DFT results

WC run on AgMnInTe3 (space group P1), +3% biaxial strain in the (100) plane finished: calculated E_gap = 0.32 eV
DFT-HSE06 run on GaS (space group Pnnm, No. 58) finished: calculated E_gap = 2.64 eV [experiment: GaS (phase not stated): band gap = 2.5 eV (indirect, bulk)]
DFT (LDA) run on Ca5B3O9F (space group Cm, No. 8), +1.5% uniaxial strain along [010] finished: calculated E_gap = 4.09 eV
DFT-r2SCAN run on Ag2B (space group Pnnm, No. 58), on the lattice of Pt2B finished: calculated E_gap = 0.00 eV